{"compound": "TaRu", "space_group": "P4/mmm", "system": "+1% biaxial strain in the (100) plane, other dimensions held", "method": "r2SCAN", "mean distance to the nearest neighbour [Å]": 2.763, "shortest distance from Ru to its first shell of neighbours [Å]": 2.763, "longest distance from Ru to its first shell of neighbours [Å]": 3.431}
{"compound": "TlBiSTe", "space_group": "R3m", "system": "lattice fixed to that of KBiSTe", "method": "PBEsol", "mean distance to the nearest neighbour [Å]": 3.000, "mean distance from the Tl site to its 6 nearest neighbours [Å]": 3.327}
{"compound": "Sc2CuAlO5", "space_group": "P3m1", "system": "lattice fixed to that of Sc2CuGaO5", "method": "r²SCAN+rVV10", "mean distance to the nearest neighbour [Å]": 2.012, "mean distance from the Al site to its 3 nearest neighbours [Å]": 1.923}
{"compound": "Rb2TlCl5", "space_group": "I4mm", "system": "lattice fixed to that of Cs2TlCl5", "method": "HSE06", "mean distance to the nearest neighbour [Å]": 2.755, "mean distance from the Rb site to its 10 nearest neighbours [Å]": 3.798}
{"compound": "Li2RaGeSe4", "space_group": "I-42m", "system": "uniaxial strain ∥ [100]: -2.4%, transverse dimensions constant", "method": "HSE06", "mean distance to the nearest neighbour [Å]": 2.536, "shortest distance from Ra to its first shell of neighbours [Å]": 3.323, "longest distance from Ra to its first shell of neighbours [Å]": 3.494}
{"compound": "Rb2HgSe2", "space_group": "C2/m", "system": "lattice fixed to that of Cs2HgSe2", "method": "r2SCAN", "mean distance to the nearest neighbour [Å]": 2.960, "mean distance from the Rb site to its 8 nearest neighbours [Å]": 3.800}
{"compound": "ZnAl2GeO6", "space_group": "P-3m1", "system": "on the lattice of ZnGa2GeO6", "method": "rev-vdW-DF2", "mean distance to the nearest neighbour [Å]": 1.865, "mean distance from the Al site to its 4 nearest neighbours [Å]": 1.815}
{"compound": "ErSeI", "space_group": "Pmmn", "system": "+1% equibiaxial strain in (001), other strain components zero", "method": "rVV10", "remark": "not the ground state", "mean distance to the nearest neighbour [Å]": 2.934, "shortest distance from I to its first shell of neighbours [Å]": 3.051, "longest distance from I to its first shell of neighbours [Å]": 3.051}